First-principles data

tetragonal Ni2AuGa (space group P4/mmm) by DFT-r2SCAN -> unit-cell parameter a 3.804 Å, c-axis length 3.572 Å, density 12.34 g/cm3, mean NN distance 2.609 Å